First-principles data

## CaCo2Ni2 [I4/mmm]
r²SCAN results
density ρ: 6.22 g cm⁻³
formation energy ΔE<sub>cp</sub> relative to the most competing phases: 238 meV per atom
cohesive energy (E<sub>coh</sub>): 3.99 eV per atom
total DOS at the Fermi energy: 0.91 per eV per atom

## tetragonal cadmium silicon arsenide [No. 112]
r2SCAN+rVV10 results
density ρ: 5.08 g cm⁻³
formation energy ΔE<sub>cp</sub> relative to the most competing phases: 58 meV per atom
cohesive energy (E<sub>coh</sub>): 3.20 eV per atom
observed: CdSiAs2 (chalcopyrite, I-42d): density 5.12 g/cm³ (X-ray density, X-ray diffraction)

## hexagonal BaIn<sub>2</sub>O<sub>3</sub> [No. 182]
r²SCAN results
density ρ: 5.64 g cm⁻³
formation energy ΔE<sub>cp</sub> relative to the most competing phases: 85 meV per atom
cohesive energy (E<sub>coh</sub>): 4.46 eV per atom

## hexagonal CuLa<sub>2</sub>SeSi [No. 194]
r²SCAN results
density ρ: 6.12 g cm⁻³
formation energy ΔE<sub>cp</sub> relative to the most competing phases: -49 meV per atom
cohesive energy (E<sub>coh</sub>): 5.16 eV per atom
total DOS at the Fermi energy: 0.53 per eV per atom